ZnSnP2 (P-4m2), +1.6% biaxial strain in the (001) plane, other dimensions held; r²SCAN; mean nearest-neighbour distance 2.439 Å; shortest Sn–neighbor distance in the first coordination shell 2.548 Å; longest Sn–X distance (X = first-shell neighbor) 2.548 Å
ZnSe (P3m1), +3% biaxial strain in the (0001) plane, other dimensions held; r²SCAN; mean nearest-neighbour distance 2.484 Å; shortest Se–neighbor distance in the first coordination shell 2.481 Å; longest Se–X distance (X = first-shell neighbor) 2.511 Å
AuIn₂SbTe₂ (I4̄m2), in the AgIn₂SbTe₂ lattice; r²SCAN; mean nearest-neighbour distance 2.797 Å; mean distance d_avg of the 4 nearest atoms from the Au site 2.756 Å
N₃Ti₄ (Cmmm), under uniaxial strain of -2.25% in the [010] direction, other dimensions fixed; r²SCAN; mean nearest-neighbour distance 2.048 Å; shortest Ti–neighbor distance in the first coordination shell 2.038 Å; longest Ti–X distance (X = first-shell neighbor) 2.113 Å
InNaSe₂ (P6̄m2), in the NaTlSe₂ lattice; GGA-PBEsol; mean nearest-neighbour distance 2.850 Å; mean distance d_avg of the 6 nearest atoms from the In site 3.146 Å
chalcopyrite zinc tin nitride, +1% equibiaxial strain in (001), other strain components zero; HSE; mean nearest-neighbour distance 2.072 Å; shortest N–neighbor distance in the first coordination shell 2.070 Å; longest N–X distance (X = first-shell neighbor) 2.079 Å
Al2AsBi (R3m), on the lattice of Al2AsSb; r²SCAN; mean nearest-neighbour distance 2.520 Å; mean distance d_avg of the 4 nearest atoms from the Bi site 2.646 Å
BaO₂ (barium peroxide) (C2/m), in the SrO₂ lattice; r²SCAN; mean nearest-neighbour distance 1.777 Å; mean distance d_avg of the 8 nearest atoms from the Ba site 2.681 Å
CaSe₂SnSr₂Te₂ (P2/m), [001]–[010] shear strain: +1.2%; r²SCAN; mean nearest-neighbour distance 3.149 Å; shortest Sn–neighbor distance in the first coordination shell 3.144 Å; longest Sn–X distance (X = first-shell neighbor) 3.172 Å
Co₂NiP₆Si₃ (C2), +2.4% equibiaxial strain in (010), other strain components zero; r²SCAN; mean nearest-neighbour distance 2.216 Å; shortest Ni–neighbor distance in the first coordination shell 2.224 Å; longest Ni–X distance (X = first-shell neighbor) 2.225 Å
Au4Al3 (I4/mmm), +5.4% shear strain between [110] and [001]; r²SCAN; mean nearest-neighbour distance 2.602 Å; shortest Al–neighbor distance in the first coordination shell 2.586 Å; longest Al–X distance (X = first-shell neighbor) 3.003 Å
cubic copper nitride, +2.4% equibiaxial strain in (110), other strain components zero; HSE; mean nearest-neighbour distance 1.938 Å; shortest N–neighbor distance in the first coordination shell 1.932 Å; longest N–X distance (X = first-shell neighbor) 1.955 Å
InAlN2 (Pmn21), +1.6% uniaxial strain along [010], other dimensions held; r²SCAN; mean nearest-neighbour distance 1.958 Å; shortest N–neighbor distance in the first coordination shell 1.880 Å; longest N–X distance (X = first-shell neighbor) 2.193 Å
ordered In₀.₂₅Ga₀.₇₅P (R3m), in the InGa₃As₄ lattice; r²SCAN; mean nearest-neighbour distance 2.464 Å; mean distance d_avg of the 4 nearest atoms from the P site 2.505 Å
B₄InP₄Sb (I4̄), in the GaB₄P₄Sb lattice; r²SCAN; mean nearest-neighbour distance 2.038 Å; mean distance d_avg of the 4 nearest atoms from the In site 2.421 Å
LaRh₂Zn₃ (P6/mmm), under uniaxial strain of +2% in the [11̄00] direction, other dimensions fixed; r²SCAN; mean nearest-neighbour distance 2.682 Å; shortest Rh–neighbor distance in the first coordination shell 2.589 Å; longest Rh–X distance (X = first-shell neighbor) 2.590 Å
zinc-blende ZnTe, under uniaxial strain of +1.5% in the [111] direction, other dimensions fixed; r²SCAN; mean nearest-neighbour distance 2.657 Å; shortest Te–neighbor distance in the first coordination shell 2.657 Å; longest Te–X distance (X = first-shell neighbor) 2.671 Å
Hf₃O₂S₂Sc (P3m1), in the ScHf₃C₂S₂ lattice; r²SCAN; mean nearest-neighbour distance 2.379 Å; mean distance d_avg of the 6 nearest atoms from the O site 2.314 Å
C₃Si₄Sn₃ (R3m), +3% equibiaxial strain in (0001), other strain components zero; r²SCAN; mean nearest-neighbour distance 2.090 Å; shortest Sn–neighbor distance in the first coordination shell 2.293 Å; longest Sn–X distance (X = first-shell neighbor) 2.851 Å
Pb₂S₃Zn (Cmcm), in the Pb₂CdS₃ lattice; HSE; mean nearest-neighbour distance 2.560 Å; mean distance d_avg of the 6 nearest atoms from the Zn site 2.752 Å
Heusler Co₂GaMn (Fm3̄m), under uniaxial strain of +4.5% in the [111] direction, other dimensions fixed; r²SCAN; mean nearest-neighbour distance 2.470 Å; shortest Ga–neighbor distance in the first coordination shell 2.469 Å; longest Ga–X distance (X = first-shell neighbor) 2.573 Å
FI₃Rb₂V (Immm), in the K₂VI₃F lattice; HSE; mean nearest-neighbour distance 2.854 Å; mean distance d_avg of the 7 nearest atoms from the Rb site 3.569 Å
Pt₃Ta (Pm3̄m), in the TaRu₃ lattice; r²SCAN; mean nearest-neighbour distance 2.738 Å; mean distance d_avg of the 12 nearest atoms from the Pt site 2.738 Å
F₈Sn₂Zr (C2/m), +2.4% equibiaxial strain in (001), other strain components zero; rVV10; mean nearest-neighbour distance 2.103 Å; shortest Sn–neighbor distance in the first coordination shell 2.205 Å; longest Sn–X distance (X = first-shell neighbor) 2.495 Å
AgIrSc₂ (Fm3̄m), in the Sc₂IrCu lattice; r²SCAN; mean nearest-neighbour distance 2.790 Å; mean distance d_avg of the 8 nearest atoms from the Ag site 2.790 Å
Rb2Ag2SeTe (P-6m2), on the lattice of K2Ag2SeTe; r²SCAN; mean nearest-neighbour distance 2.969 Å; mean distance d_avg of the 12 nearest atoms from the Rb site 3.573 Å
GeTe₃Y (P3̄1m), in the ScGeTe₃ lattice; rVV10; mean nearest-neighbour distance 2.686 Å; mean distance d_avg of the 6 nearest atoms from the Y site 3.094 Å
CuZnZr₄ (P4/mmm), in the Ti₄CuZn lattice; r²SCAN; mean nearest-neighbour distance 2.664 Å; mean distance d_avg of the 12 nearest atoms from the Zr site 2.853 Å
alpha-cobalt (P6₃/mmc), [11̄00]–[0001] shear strain: +3%; GGA-PBEsol; mean nearest-neighbour distance 2.406 Å; shortest Co–neighbor distance in the first coordination shell 2.406 Å; longest Co–X distance (X = first-shell neighbor) 2.476 Å
Au₂MoTa (Cmmm), in the TaMoIr₂ lattice; r²SCAN; mean nearest-neighbour distance 2.776 Å; mean distance d_avg of the 12 nearest atoms from the Au site 2.785 Å
GeHfO₈Zr₂ (P2/m), in the HfTi₂GeO₈ lattice; HSE; mean nearest-neighbour distance 1.940 Å; mean distance d_avg of the 6 nearest atoms from the Zr site 2.027 Å
B₃N₆NaSr₄ (Im3̄m), in the NaBa₄B₃N₆ lattice; r²SCAN; mean nearest-neighbour distance 1.876 Å; mean distance d_avg of the 6 nearest atoms from the Sr site 2.865 Å